{"formula": "Sr2Ir", "sg": "Fm-3m, No. 225", "xc": "hybrid DFT (HSE06)", "cell volume per atom [A^3/atom]": 31.7}
{"formula": "ordered CdSe0.5Te0.5", "sg": "P-4m2, No. 115", "xc": "r²SCAN+D3(BJ)-ATM", "cell volume per atom [A^3/atom]": 31.5}